Calculations on orthorhombic InAgSeS (I2₁2₁2₁, no. 24) with PBE0 yield a theoretical band gap of 1.80 eV. Calculations on Ti4HfCN4 (R3m) with DFT (r2SCAN) yield a density of states within about 0.2 eV of the Fermi level of 0.370 states/eV per atom.